Simulation summary

monoclinic NaAgF2 in P2_1/m
functional: PET-MAD-S 1.6 (machine-learned potential)
V/N: 13.3 Å^3/atom